First-principles data

ordered MgSe0.75Te0.25 [P3m1], +0.8% [1-100] uniaxial strain by PBEsol → average volume per atom 27.9 Å³ per atom